formula & space group & system & method & largest Re–ligand distance in the first coordination shell [Å] & ⟨ε_⊥⟩ [%] \\
\hline
orthorhombic Re₃Ru & Imm2 & -2.4% uniaxial strain along [001] & r2SCAN & 2.764 & 0.680 \\